Crystal	Case	Functional	Remark	s-electron gain inside the atomic sphere vs. the same atom with no defect
InGaZnO4 (amorphous, quench rate = 3 K/ps)	Zn atom (with a share of the trapped electrons; neighbours O at 1.97, 2.04 and 2.12 Å; nearest metal Ga at 2.55 Å; 1.8 Å from the defect) at an O vacancy (charge 0; the missing O was bonded to 2 Ga and 2 Zn; nearest metals Ga at 1.5 Å, Zn at 1.8 Å, Zn at 1.9 Å, Ga at 2.4 Å and Zn at 3.5 Å)	r2SCAN	a learned potential made the glass	0.05